{"compound": "Rb₂AuSn", "space_group": "I4̄2m", "method": "PBE", "magnetization M [μB per atom]": 0.00}
{"compound": "Li₄Mn₂As₃", "space_group": "Imm2", "method": "r²SCAN", "E(lowest non-FM order) − E(FM) [meV per magnetic atom]": 30}
{"compound": "Cs₂KSbBr₆", "space_group": "Fm3̄m", "method": "DD-r2SCANH with spin-orbit coupling", "calculated bandgap energy [eV]": 4.70}
{"compound": "BiGeTe₃", "space_group": "R3̄", "method": "r2SCAN+rVV10", "V/N [Å^3/atom]": 33.9}
{"compound": "ordered Zr₀.₅Ti₀.₅Co", "space_group": "Fm3̄m", "method": "PBE", "formation energy per atom [eV atom⁻¹]": -0.32}
{"compound": "rock-salt rubidium bromide", "method": "r²SCAN", "formation energy per atom [eV atom⁻¹]": -1.99, "experiment": "formation enthalpy -394.6 kJ/mol (cubic, 298 K)"}
{"compound": "CrVO₃", "space_group": "C2/c", "method": "PBE", "calculated bandgap energy [eV]": 0.00}
{"compound": "LuSc(BO₃)₂", "space_group": "R3̄c", "method": "PBE", "ρ_calc [g cm⁻³]": 5.12, "signed distance to the hull of all other phases (positive above) [meV/atom]": 15, "atomisation energy per atom [eV atom⁻¹]": 6.97}
{"compound": "KBaBi", "space_group": "Pnma", "method": "r2SCAN+rVV10", "ρ_calc [g cm⁻³]": 5.07, "signed distance to the hull of all other phases (positive above) [meV/atom]": 46, "atomisation energy per atom [eV atom⁻¹]": 2.79}
{"compound": "3R-ZrCl2", "space_group": "R3m", "method": "diffusion Monte Carlo on cohesion (with LDA's fixed nodes, against r2SCAN+rVV10)", "DMC correction to E_coh [eV atom⁻¹]": -0.02}
{"compound": "barium iodide", "space_group": "P4/nmm", "method": "HSE06", "calculated bandgap energy [eV]": 3.45}
{"compound": "CsInBr2", "space_group": "Pmc21", "method": "r2SCAN+rVV10", "magnetization M [μB per atom]": 0.00}
{"compound": "FeZnSb", "space_group": "F4̄3m", "method": "r²SCAN", "ρ_calc [g cm⁻³]": 7.24, "atomisation energy per atom [eV atom⁻¹]": 2.77, "N(E_F) [per eV per atom]": 0.491}
{"compound": "Al₂CrSe₄", "space_group": "I4̄", "method": "r²SCAN", "calculated smallest direct band-gap energy E_g,dir [eV]": 0.50}
{"compound": "Sr2Fe2O5", "space_group": "C2/c", "system": "transition: Néel", "method": "r2SCAN+rVV10 fit to orders", "paramagnetic Curie temperature θ_p by total-energy mapping of magnetic orders [K]": -1623, "magnon bandwidth W from a fit to the energies of magnetic configurations [meV]": 155, "spin-wave velocity (total-energy mapping) [km s⁻¹]": 50.4}
{"compound": "LuMn₅Te₈", "space_group": "P3m1", "method": "r2SCAN+rVV10", "highest magnetic moment on any atom [μB]": 4.43, "saturation magnetization [T]": 0.00, "E(lowest non-FM order) − E(FM) [meV per magnetic atom]": -140}
{"compound": "MnCo₃N", "space_group": "Pm3̄m", "method": "PBE", "V/N [Å^3/atom]": 10.6}
{"compound": "Li₂IrSn₂", "space_group": "I4₁/amd", "method": "r²SCAN", "V/N [Å^3/atom]": 19.5}
{"compound": "MgNi₃B₂", "space_group": "P6₂22", "method": "r²SCAN", "shear modulus [GPa]": 97, "modulus of elasticity [GPa]": 252}
{"compound": "KZnP", "space_group": "P6̄m2", "method": "r²SCAN", "magnetization M [μB per atom]": 0.00}
{"compound": "protactinium diantimonide", "space_group": "P4/nmm", "method": "r2SCAN+rVV10", "ρ_calc [g cm⁻³]": 9.72, "signed distance to the hull of all other phases (positive above) [meV/atom]": -126, "atomisation energy per atom [eV atom⁻¹]": 4.78, "N(E_F) [per eV per atom]": 0.76}
{"compound": "Cr₃IrO₇F", "space_group": "Amm2", "method": "r²SCAN", "ρ_calc [g cm⁻³]": 6.64, "signed distance to the hull of all other phases (positive above) [meV/atom]": -4, "atomisation energy per atom [eV atom⁻¹]": 5.22, "N(E_F) [per eV per atom]": 0.17}
{"compound": "AgCO3", "space_group": "Pmn21", "method": "PBEsol", "frontier d bandwidth W_d [eV]": 1.65, "magnitude of the largest tight-binding hopping matrix element of the frontier d bands [eV]": 0.196, "dimensionality of the strong-hopping network": 2, "energy spread of the frontier d-orbital levels [eV]": 0.00}
{"compound": "Rb₃FeCl₅", "space_group": "Cmcm", "method": "r2SCAN+rVV10", "V/N [Å^3/atom]": 27.5}